compound, method, remark, result
I4/mmm Pt2Si(101) on C2/m Al2O3(100), r2SCAN+rVV10, -, shortest distance across 2.55 Å; interface dipole 0.52 eV
Fm-3m Au(110) on Pnma YScO3(001), r2SCAN+rVV10 with HSE06 band edges, this method failed a lab check: a barrier's change between two metals on one substrate, electron barrier 4.25 eV; hole barrier 2.06 eV
4H-SiC–a-Ta0.6Ge0.4O2.3 interface, dielectric-dependent PBE0, a learned potential made the glass, computed insulator gap 6.258 eV
Pnnm CuSe2(010) on R-3c IrF3(10-14), r2SCAN+rVV10, this method failed a lab check: work of separation, work of separation 2.03 J/m²
L10 NbIr(110)/orthorhombic Ti3B4(001), r2SCAN+rVV10, -, work of separation 3.99 J/m²; shortest distance across 2.37 Å; contact potential 0.75 eV
cubic niobium-germanium(111) on top of δ-ZnCl2(100), r2SCAN+rVV10 with HSE06 band edges, this method failed a lab check: a barrier's change between two metals on one substrate, electron barrier 1.24 eV; hole barrier 4.32 eV
cation-ordered rock-salt lithium orthoniobate (100)/tetragonal NaMgAs(001) heterostructure, r2SCAN+rVV10 with HSE06 band edges, -, valence offset (film less substrate) -4.30 eV; conduction offset (film less substrate) -0.57 eV
monoclinic lanthanum disilicate (011)/silicon carbide (110) [F-43m], r2SCAN+rVV10, -, work of separation 1.13 J/m²; shortest distance across 1.64 Å; interface dipole -2.91 eV
chalcopyrite magnesium germanium phosphide (001)/tetragonal zinc tin arsenide (100) heterostructure, r2SCAN+rVV10 with dielectric-dependent hybrid r2SCAN band edges, not checked against measurements, valence offset (film less substrate) -0.87 eV; conduction offset (film less substrate) 0.77 eV
hexagonal beryllium oxide (10-10)/hexagonal lithium arsenide (10-10), r2SCAN+rVV10, -, work of separation 0.84 J/m²; shortest distance across 1.91 Å; interface dipole 0.24 eV
bcc molybdenum(100) on top of tetragonal Zr3GeO8(001), r2SCAN+rVV10 with HSE06 band edges, this method failed a lab check: a barrier's change between two metals on one substrate, electron barrier 1.45 eV; hole barrier 4.27 eV
tetragonal cadmium tin arsenide (101)/cubic boron phosphide (110), r2SCAN+rVV10, -, work of separation 0.62 J/m²; shortest distance across 2.07 Å; interface dipole -0.42 eV